the gas-phase dissociative electron attachment e⁻ + Si(CH2tBu)F3 → SiF3 + CH2tBu⁻ was studied in ωB97M-V//ωB97X-D3(BJ) (remark: not checked against measurements), where its thermochemical threshold at 0 K equals 4.20 eV.